Computed values

With r2SCAN+U, we obtain for Ni$_{4}$Cu$_{3}$YO$_{12}$ in Im$\bar{3}$, cubic a m(Cu) of 0.04 μB, a m(Ni) of 1.14 μB and a m(O) of -0.07 μB. With r²SCAN, we obtain for Ni$_{9}$Mg$_{2}$Y in R$\bar{3}$m, rhombohedral a m(Y) of -0.06 μB. Calculations on PuLuO$_{4}$ in P4/mmm, tetragonal with r2SCAN+U yield a m(Pu) of 2.95 μB and a m(O) of -0.07 μB. Calculations on Co$_{17}$Y$_{2}$H$_{3}$ in R$\bar{3}$m, rhombohedral with r²SCAN yield a m(Y) of -0.16 μB. With r²SCAN, we obtain for Ni$_{9}$FeY$_{2}$ in Cmmm, orthorhombic a m(Y) of -0.11 μB and a m(Fe) of 2.98 μB. Calculations on NpPb$_{2}$RbBr$_{8}$ in P2/m, monoclinic with r2SCAN+rVV10 yield a m(Np) of 3.75 μB. With r2SCAN+rVV10, we obtain for CsNiUSe3 in Cmcm a m(Ni) of -0.84 μB and a m(U) of 1.95 μB. Calculations on Na4NiCr3Se8 in R-3m with r²SCAN yield a m(Ni) of -0.89 μB and a m(Cr) of 2.92 μB. Calculations on ScEuAs in I4/mmm, tetragonal with r²SCAN yield a m(Eu) of 6.97 μB, a m(Sc) of 0.43 μB and a m(As) of -0.10 μB. Calculations on Cr$_{2}$AlTl$_{2}$S$_{6}$ in C2/m, monoclinic with r²SCAN yield a m(Al) of 0.03 μB and a m(Cr) of 2.69 μB. With r²SCAN, we obtain for CuScY$_{2}$ in P4mm, tetragonal a m(Sc) of 0.27 μB. With r2SCAN+U, we obtain for Mn2Cr(PO4)3 in C2/c a m(Cr) of 2.49 μB. With r2SCAN+rVV10, we obtain for ZrMn$_{2}$Tl$_{3}$Se$_{6}$ in C2/m, monoclinic a m(Mn) of 4.26 μB and a m(Zr) of 0.07 μB. With r²SCAN, we obtain for ThCe$_{3}$Na$_{4}$S$_{8}$ in R$\bar{3}$m, rhombohedral a m(Ce) of 1.08 μB and a m(Th) of 0.06 μB. With r²SCAN, we obtain for Zn$_{2}$Rh$_{4}$NiTi in P4/mmm, tetragonal a m(Ti) of -0.16 μB, a m(Ni) of 1.18 μB and a m(Rh) of 0.37 μB. With r²SCAN, we obtain for Zn$_{2}$Ir$_{2}$CoMnTa$_{2}$ in P$\bar{4}$m2, tetragonal a m(Ta) of -0.12 μB, a m(Mn) of 3.50 μB and a m(Co) of -1.68 μB. With r²SCAN, we obtain for Co$_{9}$YGe$_{4}$ in I4/mcm, tetragonal a m(Y) of -0.05 μB. Calculations on Eu2O2(SO4) in C2/c with r²SCAN yield a m(Eu) of 5.98 μB. With r²SCAN, we obtain for SrOs2F11 in I4/mcm a m(Os) of 1.15 μB. Calculations on Mn$_{5}$WSc$_{2}$B$_{2}$ in P4/mbm, tetragonal with r²SCAN yield a m(Sc) of -0.33 μB, a m(W) of -0.94 μB and a m(B) of -0.25 μB. Calculations on WCo2 in P63/mmc with r²SCAN yield a m(W) of 0.14 μB. With r2SCAN+rVV10, we obtain for U$_{2}$ScRb$_{2}$S$_{6}$ in C2/m, monoclinic a m(Sc) of 0.06 μB and a m(U) of 2.22 μB. With r²SCAN, we obtain for MnCu3 in Pmmn a m(Mn) of 3.85 μB. Calculations on YNbGe in P4/nmm with r²SCAN yield a m(Y) of 0.23 μB and a m(Nb) of 0.07 μB.